First-principles data

At the HSE level, Nb2Ba4O9 (space group P63/m) shows a cell parameter a of 6.081 Å and a lattice constant c of 16.51 Å.
According to HSE, Ag2ScYSr2S2Se4 (space group C2/m) (remark: doubtful: it includes the strain energy of another functional's geometry) has a mixing enthalpy with respect to Cmcm SrYAgSSe2 and Cmcm SrScAgSSe2 of 1.343 meV per atom.
According to LDA, a neutral Li interstitial in Rb2PtAs2 (space group C2/c) (30-atom cell, from the pure elements) (remark: doubtful: it includes the strain energy of another functional's geometry) has an energy of formation of -0.10 eV.
At the r2SCAN-L level, Al6Ga2N5P3 (space group Cm) shows a DOS within ~0.4 eV of E_F of 0.065 states/eV per atom.
According to HISS, the Ag2GeS2Te(010) surface (space group Imm2) (11.9 Å thin film) has a theoretical band gap of 1.49 eV.
According to r²SCAN, Cu replacing Ti in rhombohedral BTO (space group R3m) (1 of 9 replaced) has a substitutional energy of 10.38 eV.
According to PET-OMat-S (machine-learned potential), InGa2P2As (space group Pmm2) has a mean atomic volume of 23.6 Å³ per atom.
At the r²SCAN level, neutral interstitial C in Ag2AuCa4 (space group R-3m) (supercell of 28 atoms) shows a maximum change in position of a host atom of 0.365 Å.
At the GGA-PBEsol level, the CdMgSSe(110) surface (space group P4/mmm) (13.6 Å thin film) shows a work function of 4.91 eV.
At the HSE level, Sb replacing Se (site 7 of 7) in a sheet of Sn4SSe7 (1 of 21 replaced) (remark: doubtful) shows a substitutional energy of 2.01 eV.
According to LDA, Zn replacing Al in AlNi7 (space group Fm-3m) (1 of 4 replaced) (remark: doubtful: it includes the strain energy of another functional's geometry) has a substitutional energy of 1.16 eV.
According to vdW-DF-cx, MoW5S3Te9 (space group P3) (close pair) (remark: doubtful: it includes the strain energy of another functional's geometry) has a pair binding energy (negative = bound) of 0.005 eV.
According to r2SCAN+rVV10, a neutral S vacancy (next to 3 Nb) in PtNb2S4Se2 (space group C2/m) (27-atom cell) has an avg. 1NN radial relaxation around the defect (+ outward, − inward) of 0.076 Å and a maximum change in position of a host atom of 0.243 Å.
At the HISS level, Zn2AgMg (space group I-4m2) shows a DOS within ~0.2 eV of E_F of 0.191 states/eV per atom and an average Fermi velocity of 13.26 10⁵ m/s.
According to AM05, the Zn5ScMg4(110) surface (space group P4/mmm) (4.6 Å thin film) (remark: doubtful: the cells may differ in a second way, such as a distortion that only some of them made, so their differences needn't come from the stated change) has a work function of 2.99 eV.
According to HSE, the (100) surface of Cd3Zn2Se2Te3 (space group Imm2) (8.7 Å film) has a theoretical band gap of 2.11 eV.